Simulation summary

## CuCr2O4 [I41/amd], double counting: fixed, kelvin: 600
r²SCAN+DMFT at 600 K with a fixed double counting, paramagnetic results
largest screened local moment along one axis from paramagnetic DMFT: 2.86 μB